Computed values

Crystal	Symmetry	System	Method	Remark	Result
otherwise hydrogen-covered silicon (001)-(2×1) surface	-	reaction Si2H6(g) → SiH3* + SiH3* (dissociative adsorption; SiH3 goes to the Ge atom and SiH3 to the Si atom) at neighbouring atoms of two dimers in one row (bare Si and bare Ge), 2.36 nm² cell	transition-state theory on HSE06-D3(BJ)//r2SCAN+rVV10	r2SCAN+rVV10 missed its lab check on barriers	log k (base 10, s⁻¹) referenced to the adsorbed state, T = 800 °C 10.3; log k (base 10, s⁻¹) referenced to the adsorbed state, T = 1000 °C 10.5
ZrO₂ in the tetragonal P42/nmc phase with 3.12% anion-site N substitution and compensating vacancies on 1.56% of the O sites	-	clamped to the polar phase's (001) plane at -2% biaxial strain, in its own lowest orientation, Zr32O61N2 cell	DFT (LDA)	the same calculation in r2SCAN+rVV10 missed its lab check	mean static relative permittivity at constant strain 37.0; mechanically clamped static dielectric constant in the film's thickness direction, with the fourfold axis in that direction 21.4; minimum principal value of the static relative permittivity tensor at fixed strain 21.4; intermediate principal component of the static permittivity tensor (clamped) 40.8; largest principal low-frequency dielectric constant, clamped (fixed strain) 48.9
adsorbate-free Co(0001) surface	-	ordered monolayer of the phosphonic acid C2H7O3P (R-PO(OH)2 → RPO3H* + ½ H2, R = ethyl)	rev-vdW-DF2	this kind of calculation missed its lab check	grafting density σ with minimum energy per molecule (σ = 3.17, 3.81 or 4.76) 4.76 molecules/nm²
alpha-silicon nitride	-	point defect Mn_Si, on the 6c site with 4 N neighbours at a mean 1.74 Å	DFT-HSE06	-	Mn–N nearest-neighbour bond length for charge -2 1.95 angstrom; displacement of Mn from the lattice site in charge state -2 0.11 angstrom
amorphous HfO₂ surface with an OH density of 6.7 nm⁻²	-	H2 adsorbed on a full inhibitor layer of butylphosphonic acid (bound by BuPO3H2 + OH* → PC4H10O3* + H2O; 3.3 per nm²), 1.19 nm² cell	transition-state theory on HSE06-D3(BJ)//r2SCAN+rVV10	r2SCAN+rVV10 missed its lab check on layers' densities and losses; one patch of a glass that a learned potential made	log10 of the rate constant for non-dissociative desorption in s⁻¹ at 150 °C 11.8; log10 of the rate constant for non-dissociative desorption in s⁻¹ at 250 °C 11.7; log10 of the rate constant for non-dissociative desorption in s⁻¹ at 350 °C 11.6; log10 of the rate constant for non-dissociative desorption in s⁻¹ at 450 °C 11.5
a single Cu adatom at a B step (with a triangular microfacet) of Rh(111)	-	-	transition-state theory on r2SCAN+rVV10 with PBEsol's prefactor	this method missed its lab check on barriers; the slab's magnetism may be an artefact	step-down hop rate per path at 25 °C 690 s⁻¹; step-down hop rate per path at 100 °C 55000 s⁻¹; step-down hop rate per path at 250 °C 8.1e+06 s⁻¹; step-down hop rate per path at 400 °C 1.3e+08 s⁻¹
bare TiN(100)	-	reaction Ru(tmm)(CO)3 → Ru(tmm)(CO)2* + CO* (Ru(tmm)(CO)3 = tricarbonyl(trimethylenemethane)ruthenium) at a full inhibitor layer of methanethiol (bound by MeSH → CH3S* + ½ H2; 6.2 per nm²), 1.78 nm² cell, gas at 10 Pa	transition-state theory on rev-vdW-DF2//r2SCAN+rVV10	not checked against measurements; from a constrained structure, not a true saddle; the product can fall back, so it assumes a further step that takes 1 s; with estimated vibrations	common logarithm of the net per-site reaction rate in s⁻¹ at 150 °C, competition from other reactions ignored -27.0; common logarithm of the net per-site reaction rate in s⁻¹ at 250 °C, competition from other reactions ignored -24.4; common logarithm of the net per-site reaction rate in s⁻¹ at 350 °C, competition from other reactions ignored -22.7
proton sitting on O at the 180° domain wall parallel to (010) in the polar orthorhombic Pca2₁ phase of HfO₂	-	with the tetragonal pattern kept and the polar layers in register, charge +1, defect at (0.25, 0.75, 0.25) of the non-polar parent's cell, 3-fold O site, one defect per 53 Å² of wall	LDA on r2SCAN+rVV10 geometries	not checked against measurements; the proton changes its anion as the wall passes; a lower form on the path isn't counted; uncorrected for its images' field, which can attract the wall	binding energy between defect and domain wall, Eb > 0 for attraction -0.008 eV
amorphous phase of In-Ga-Zn-O with 10:1:1 cation stoichiometry	-	In atom (bonded to 6 O at 2.07 to 2.63 Å), defect-free, quenched sample 3	HSE06 on r2SCAN geometries	such values missed their lab check, which had only other elements; a learned potential made the glass; the sign means little, as η is near 1	¹¹⁵In quadrupolar coupling constant C_Q -273 MHz
WSi₂ (tungsten disilicide)	I4/mmm	suspended 0.95 nm diameter [110]-oriented nanowire, 24 atoms per repeat, as W8Si16, 300 K, current along the wire	PBEsol + non-self-consistent spin-orbit coupling on rescaled r2SCAN geometries	not checked against measurements; partly reconstructed from the ideal cut	ballistic conductance Gb with EF shifted by -0.2 eV 2.38 G₀; ballistic conductance Gb with EF shifted by -0.1 eV 2.42 G₀; ballistic conductance Gb with EF shifted by +0.1 eV 3.14 G₀; ballistic conductance Gb with EF shifted by +0.2 eV 2.37 G₀
bare W(110) slab	-	I atom (bonded to 3 W of the surface; one of 2 alike) of reacted SiH2I2 (split into SiH2 (on W) and 2 × I (on W)), coverage 0.88 per nm²	PBEsol ΔSCF on r2SCAN+rVV10 geometries	not checked against measurements; other products may be lower	I 3d5/2 core-electron binding energy shift (ΔCEBE) relative to I bound to Si in an isolated SiH₂I₂ molecule once the adsorbate-free substrate's work function is added -1.36 eV
neutral Zr atom interacting with a neutral Pt atom in vacuum	-	lowest electronic state found, spin-unrestricted	scalar-relativistic LDA	unlike r2SCAN's	net number of unpaired electrons at 0.35 Å 2; net number of unpaired electrons at 0.4 Å 0.00